- InCo₆Ge₆ (space group No. 191): DFT-PBE lattice constant a 5.115 Å, lattice constant c 7.826 Å
- Zr₂SrBaO₆ (space group No. 123), +3.6% biaxial (001) strain at constant perpendicular cell length: PBE0@PBE calculated band gap 5.6 eV
- indium monotelluride (InTe) (space group No. 194): DFT (LDA) energy relative to the C2/m structure -17.37 meV/atom
- AlInZnO₄ (space group No. 74), -3% axial strain in the [010] direction: DFT-r2SCAN longest distance from O to its first shell of neighbours 2.166 Å, mean transverse strain 0.876 %
- AlGa₅As₅Sb (space group No. 156): DFT-r2SCAN volume 24 Å³/atom
- LiScCu2O4 (space group P4/mmm): DFT-PBE formation energy -1.6 eV/atom
- HZO (HfZrO₄) (space group No. 11), -1% (001) biaxial strain: HSE06@PBE calculated band gap 6.2 eV
- GaInAsSb (space group No. 156): DFT-r2SCAN volume 29 Å³/atom
- hcp copper (space group No. 194): DFT-PBEsol mean distance to the nearest neighbour 2.521 Å, lattice constant a 2.521 Å, lattice constant c 4.117 Å, mean distance from the Cu site to its 12 nearest neighbours 2.521 Å
- Pb₃S₂Se (space group No. 139), -1% (001) biaxial strain: HSE06@PBE calculated smallest direct gap 0.431 eV
- HfZr2N3 (space group I4/mmm), -2% biaxial strain in the (100) plane: DFT-PBEsol volume 11 Å³/atom
- Zn₂Cd₂S₃Se (space group No. 160): r²SCANh calculated smallest direct gap 1.524 eV
- FeNi (space group No. 187), -0.8% axial strain in the [1-100] direction: DFT (LDA) density of states within about 0.2 eV of the Fermi level 1.038 states/eV per atom, mean Fermi velocity 3.031 10⁵ m/s, spin polarisation near the Fermi level -31.66 %, largest spin moment on one atom 2.245 μB [experimental value: unstrained Fe0.5Ni0.5 (alloy, Fm-3m): ordered moment = 2.54 μB (single crystal, for Fe, 300 K, disordered, neutron scattering)]
- HfAl₆SrO₁₂ (space group No. 5), +0.75% (001) biaxial strain: HSE06@PBE calculated smallest direct gap 5.222 eV
- SnAl₂Zr (space group No. 25), -1% axial strain in the [100] direction: DFT-PBE (remark: doubtful: the differences between the cells may be largely numerical noise or rounding) mean distance to the nearest neighbour 2.970 Å, shortest distance from Al to its first shell of neighbours 2.953 Å
- Nb₂TaCaO₆ (space group No. 38): DFT-PBE formation energy -2.3 eV/atom
- As₂STe₂ (space group No. 160): GLLB-SC hole mass (harmonic mean over directions) 0.050 m_e
- SnGeSSe, sheet, +2% biaxial strain in its plane: DFT (LDA) mean distance to the nearest neighbour 2.519 Å, height between the outermost atoms 2.600 Å, shortest distance from Sn to its first shell of neighbours 2.536 Å, longest distance from Sn to its first shell of neighbours 2.789 Å
- Ag₇InO₄ (space group No. 12), at p = 5 GPa: DFT-PBE volume 18 Å³/atom
- A-type yttrium oxide: DFT-PBE electron effective mass 0.80 m_e
- Al₃CuNiIr (space group No. 63): DFT (LDA) volume 13 Å³/atom
- CoZnO2 (space group Cm), -1% biaxial strain in the (001) plane: DFT-PBEsol largest spin moment on one atom 2.499 μB, energy relative to the unstrained cell 0.843 meV/atom, mean in-plane stress, positive in tension -1.249 GPa
- CuSnO2, sheet: DFT-PBEsol (remark: doubtful) density of states within about 0.2 eV of the Fermi level 0.254 states/eV per atom
- In2PSb (space group P3m1): PET-OMAD-S (machine-learned potential) volume 30 Å³/atom
- SnGeSi2O8 (space group P1): DFT-r2SCAN longest distance from Ge to its first shell of neighbours 1.754 Å
- Zn₅Mg₂O₇ (space group No. 160): rigid-ion Morse (force field) elastic constant C44 30.71 GPa, Poisson's ratio (Hill average) 0.385, longitudinal speed of sound in a polycrystal 6.212 km/s, transverse speed of sound in a polycrystal 2.689 km/s, elastic Debye temperature 397.4 K
- W3MoS5Se3 (space group P3m1): optB88-vdW (remark: doubtful: it includes the strain energy of another functional's geometry) formation energy -0.9 eV/atom
- RuCo2PtSi8 (space group Pmmm): MACE-MPA-0 (machine-learned potential) (remark: without LO-TO splitting) highest zone-center phonon 361 cm-1
- WCu (space group Cmmm), on the lattice of WAg: LAK density of states within about 0.2 eV of the Fermi level 0.675 states/eV per atom, mean Fermi velocity 5.539 10⁵ m/s
- VNbZr₂Si₄ (space group No. 47): DFT-PBE volume 16 Å³/atom
- AlGaY₂N₄ (space group No. 8): DFT-PBEsol calculated smallest direct gap 1.377 eV
- Cu2CN2 (space group I4/mmm): DFT-r2SCAN lowest optical phonon at the zone centre (negative if imaginary) 30.44 cm⁻¹